compound, system, theory, remark, result
Ga-Zn-O in the amorphous phase (Ga:Zn at. ratio 2:1), "O atom (bonded to 2 Ga and 1 Zn; 3.73 Å from the defect) at interstitial H (charge -1; as a hydroxyl; nearest metals Ga at 2.5 Å, Ga at 2.5 Å, Zn at 2.6 Å, Zn at 2.7 Å and Ga at 3.1 Å)", HSE06 on r2SCAN geometries, "such values missed their lab check; a learned potential made the glass; metals trap two of the electrons, and in HSE06 such forms are almost never as stable as charge +1; includes a lasting rearrangement of the glass", ¹⁷O NMR quadrupolar coupling parameter C_Q 4.55 MHz
Ga2O3 in the amorphous phase, "O atom (bonded to 3 Ga; 3.03 Å from the defect) at an O vacancy holding one H (charge +1; as H on metal; the missing O was bonded to 3 Ga; nearest metals Ga at 1.8 Å, Ga at 2.0 Å, Ga at 2.3 Å, Ga at 3.1 Å and Ga at 3.2 Å)", DFT-r2SCAN, such values missed their lab check; a learned potential made the glass, ¹⁷O NMR quadrupolar coupling parameter C_Q 5.54 MHz; η (EFG) 0.74
"In-Ga-Zn oxide (amorphous, 10:1:1 metal atomic ratio)", "O atom (bonded to 3 In and 1 Ga; 3.96 Å from the defect) at interstitial H (charge +1; as a hydroxyl; nearest metals Zn at 2.4 Å, In at 2.6 Å, Ga at 2.6 Å, In at 2.7 Å and In at 2.8 Å)", LAK on r2SCAN geometries, such values missed their lab check; a learned potential made the glass, ¹⁷O NMR quadrupolar coupling parameter C_Q 2.64 MHz
"In-Ga-Zn oxide (amorphous, 1:1:2 metal atomic ratio)", "O atom (bonded to 2 In and 2 Zn; 3.83 Å from the defect) at an O vacancy (charge 0; the missing O was bonded to 1 In, 1 Ga and 2 Zn; nearest metals Zn at 1.6 Å, In at 1.9 Å, Zn at 2.3 Å, Ga at 2.5 Å and Zn at 3.2 Å)", HSE06 on r2SCAN geometries, such values missed their lab check; a learned potential made the glass; it may ionize in a larger cell; includes a lasting rearrangement of the glass, ¹⁷O NMR quadrupolar coupling parameter C_Q -2.24 MHz
"In-Ga-Zn oxide (amorphous, 3:1:1 metal atomic ratio)", "O atom (bonded to 2 In and 2 Ga; 3.56 Å from the defect) at an O vacancy holding one H (charge -1; as H on metal; the missing O was bonded to 3 In; nearest metals In at 1.8 Å, In at 1.9 Å, In at 2.1 Å, Ga at 3.5 Å and In at 3.7 Å)", DFT-r2SCAN, "such values missed their lab check; a learned potential made the glass; it may ionize in a larger cell; metals trap two of the electrons, and in HSE06 such forms are almost never as stable as charge +1", ¹⁷O NMR quadrupolar coupling parameter C_Q 3.80 MHz; η (EFG) 0.64
amorphous InGaZnO4 with a low mass density of 4.75 g cm⁻³, "O atom (bonded to 2 In and 1 Ga; 2.93 Å from the defect) at interstitial H (charge -1; as H on metal; nearest metals Zn at 1.7 Å, In at 1.9 Å, In at 3.4 Å, Zn at 3.5 Å and Ga at 3.5 Å)", HSE06 on r2SCAN geometries, such values missed their lab check; a learned potential made the glass; usually not the lowest form at this charge; includes a lasting rearrangement of the glass, ¹⁷O NMR quadrupolar coupling parameter C_Q 5.62 MHz
"In-Ga-Zn oxide (amorphous, 4:2:3 metal atomic ratio)", "O atom (bonded to 2 In and 1 Ga at 1.82 to 2.15 Å), sample 4, generated by quenching, no defect introduced", LAK on r2SCAN geometries, such values missed their lab check; a learned potential made the glass, ¹⁷O NMR quadrupolar coupling parameter C_Q 4.07 MHz
amorphous Ga-Zn oxide (Ga:Zn = 1:1), "O atom (bonded to 2 Ga and 1 Zn; 2.93 Å from the defect) at an O vacancy (charge 0; the missing O was bonded to 2 Ga and 2 Zn; nearest metals Ga at 1.4 Å, Ga at 1.6 Å, Zn at 2.3 Å, Zn at 2.8 Å and Zn at 2.9 Å)", LAK on r2SCAN geometries, such values missed their lab check; a learned potential made the glass, ¹⁷O NMR quadrupolar coupling parameter C_Q 5.36 MHz
In-Zn-O in the amorphous phase (In:Zn at. ratio 1:1), "O atom (bonded to 1 In and 3 Zn at 1.95 to 2.20 Å), sample 2, generated by quenching, no defect introduced", r2SCAN with semicore states, "such values missed their lab check; a learned potential made the glass; the sign means little, as η is near 1", ¹⁷O NMR quadrupolar coupling parameter C_Q 1.40 MHz
amorphous In-Ga-Zn oxide (In:Ga:Zn = 2:1:3), "O atom (neighbours Zn at 1.94 Å (which has 4 O), In at 2.15 Å (5 O), Zn at 2.16 Å (5 O), In at 2.24 Å (5 O); 3.34 Å from the defect) at an O vacancy holding one H (charge +1; as H on metal; the missing O was bonded to 1 In and 2 Zn; nearest metals Zn at 2.0 Å, Zn at 2.2 Å, In at 2.5 Å, Zn at 3.0 Å and In at 3.1 Å)", LAK on r2SCAN geometries, such values missed their lab check; a learned potential made the glass, ¹⁷O NMR quadrupolar coupling parameter C_Q -3.59 MHz; η (EFG) 0.81
"In-Ga-Zn oxide (amorphous, 5:1:6 metal atomic ratio)", "O atom (bonded to 1 In and 2 Zn at 1.92 to 2.04 Å), sample 1, generated by quenching, no defect introduced", DFT-r2SCAN, "such values missed their lab check; a learned potential made the glass; the sign means little, as η is near 1", ¹⁷O NMR quadrupolar coupling parameter C_Q -2.35 MHz; η (EFG) 0.93
"In-Ga-Zn oxide (amorphous, 1:3:6 metal atomic ratio)", "O atom (bonded to 1 Ga and 2 Zn; 2.78 Å from the defect) at interstitial H (charge +1; as a hydroxyl; nearest metals Zn at 2.5 Å, Zn at 2.7 Å, In at 2.7 Å, Zn at 2.7 Å and Ga at 2.8 Å)", HSE06 on r2SCAN geometries, such values missed their lab check; a learned potential made the glass; includes a lasting rearrangement of the glass, ¹⁷O NMR quadrupolar coupling parameter C_Q 6.33 MHz
In-Zn-O in the amorphous phase (In:Zn at. ratio 1:5), "O atom (bonded to 1 In and 3 Zn; 3.56 Å from the defect) at an O vacancy holding one H (charge +1; as H on metal; the missing O was bonded to 4 Zn; nearest metals Zn at 1.9 Å, Zn at 2.0 Å, Zn at 2.0 Å, Zn at 2.8 Å and Zn at 3.1 Å)", HSE06 on r2SCAN geometries, "such values missed their lab check; a learned potential made the glass; the sign means little, as η is near 1", ¹⁷O NMR quadrupolar coupling parameter C_Q 2.39 MHz
amorphous In-Ga-Zn oxide (In:Ga:Zn = 2:1:2), "O atom (bonded to 1 In, 1 Ga and 1 Zn; 3.19 Å from the defect) at an O vacancy (charge +2; the missing O was bonded to 1 In, 1 Ga and 1 Zn; nearest metals Zn at 2.3 Å, Ga at 2.7 Å, In at 3.0 Å, In at 3.1 Å and Ga at 3.4 Å)", HSE06 on r2SCAN geometries, "such values missed their lab check; a learned potential made the glass; the sign means little, as η is near 1", ¹⁷O NMR quadrupolar coupling parameter C_Q 5.45 MHz
"In-Ga-Zn oxide (amorphous, 2:2:1 metal atomic ratio)", "O atom (bonded to 3 In and 1 Zn at 1.99 to 2.25 Å), sample 5, generated by quenching, no defect introduced", r2SCAN with semicore states, such values missed their lab check; a learned potential made the glass, ¹⁷O NMR quadrupolar coupling parameter C_Q 2.57 MHz
"In-Ga-Zn oxide (amorphous, 5:1:3 metal atomic ratio)", "O atom (bonded to 3 In; 3.79 Å from the defect) at interstitial H (charge -1; as a hydroxyl; nearest metals Zn at 2.5 Å, Zn at 2.6 Å, Zn at 2.6 Å, In at 2.9 Å and In at 2.9 Å)", HSE06 on r2SCAN geometries, "such values missed their lab check; a learned potential made the glass; metals trap two of the electrons, and in HSE06 such forms are almost never as stable as charge +1; includes a lasting rearrangement of the glass", ¹⁷O NMR quadrupolar coupling parameter C_Q 6.36 MHz
In-Zn-O in the amorphous phase (In:Zn at. ratio 2:1), "O atom (bonded to 3 In and 1 Zn; 2.89 Å from the defect) at an O vacancy holding one H (charge -1; as H on metal; the missing O was bonded to 3 In; nearest metals In at 1.5 Å, In at 2.1 Å, In at 2.4 Å, Zn at 2.4 Å and In at 3.6 Å)", HSE06 on r2SCAN geometries, "such values missed their lab check; a learned potential made the glass; it may ionize in a larger cell; metals trap two of the electrons, and in HSE06 such forms are almost never as stable as charge +1; includes a lasting rearrangement of the glass", ¹⁷O NMR quadrupolar coupling parameter C_Q 2.97 MHz
In2O3 in the amorphous phase, "O atom (bonded to 3 In; 3.89 Å from the defect) at interstitial H (charge +1; as a hydroxyl; nearest metals In at 2.7 Å, In at 2.7 Å, In at 2.8 Å, In at 3.1 Å and In at 3.3 Å)", LAK on r2SCAN geometries, such values missed their lab check; a learned potential made the glass; includes a lasting rearrangement of the glass, ¹⁷O NMR quadrupolar coupling parameter C_Q -4.75 MHz
amorphous In-Zn oxide (In:Zn = 1:3), "O atom (bonded to 3 In and 1 Zn; 3.63 Å from the defect) at an O vacancy holding one H (charge +1; as H on metal; the missing O was bonded to 1 In and 3 Zn; nearest metals Zn at 2.0 Å, Zn at 2.0 Å, In at 2.4 Å, Zn at 2.4 Å and Zn at 3.2 Å)", DFT-r2SCAN, such values missed their lab check; a learned potential made the glass, ¹⁷O NMR quadrupolar coupling parameter C_Q 3.09 MHz; η (EFG) 0.82
"In-Ga-Zn oxide (amorphous, 2:1:1 metal atomic ratio)", "O atom (bonded to 4 In; 3.60 Å from the defect) at interstitial H (charge +1; as a hydroxyl; nearest metals Zn at 2.5 Å, In at 2.7 Å, In at 2.8 Å, In at 3.2 Å and In at 3.2 Å)", DFT-r2SCAN, such values missed their lab check; a learned potential made the glass, ¹⁷O NMR quadrupolar coupling parameter C_Q -2.30 MHz; η (EFG) 0.64
"In-Ga-Zn oxide (amorphous, 1:3:2 metal atomic ratio)", "O atom (bonded to 1 In and 2 Ga; to 2 In and 2 Ga without the defect; 2.80 Å from the defect) at interstitial H (charge -1; as H on metal; nearest metals In at 1.7 Å, Zn at 1.9 Å, Ga at 2.3 Å, Ga at 2.9 Å and In at 3.3 Å)", DFT-r2SCAN, such values missed their lab check; a learned potential made the glass; usually not the lowest form at this charge, ¹⁷O NMR quadrupolar coupling parameter C_Q 5.52 MHz; η (EFG) 0.39
In-Ga-O in the amorphous phase (In:Ga at. ratio 3:1), "O atom (bonded to 3 In at 2.09 to 2.21 Å), sample 3, generated by quenching, no defect introduced", r2SCAN with semicore states, such values missed their lab check; a learned potential made the glass, ¹⁷O NMR quadrupolar coupling parameter C_Q 4.82 MHz
Ga-Zn-O in the amorphous phase (Ga:Zn at. ratio 5:1), "O atom (bonded to 3 Ga; 2.65 Å from the defect) at an O vacancy (charge +2; the missing O was bonded to 3 Ga and 1 Zn; nearest metals Ga at 1.9 Å, Zn at 2.4 Å, Ga at 2.4 Å, Ga at 2.5 Å and Ga at 3.2 Å)", HSE06 on r2SCAN geometries, such values missed their lab check; a learned potential made the glass, ¹⁷O NMR quadrupolar coupling parameter C_Q 6.40 MHz
"In-Ga-Zn oxide (amorphous, 3:1:2 metal atomic ratio)", "O atom (bonded to 4 In at 2.10 to 2.27 Å), sample 7, generated by quenching, no defect introduced", DFT-r2SCAN, such values missed their lab check; a learned potential made the glass, ¹⁷O NMR quadrupolar coupling parameter C_Q 2.23 MHz; η (EFG) 0.77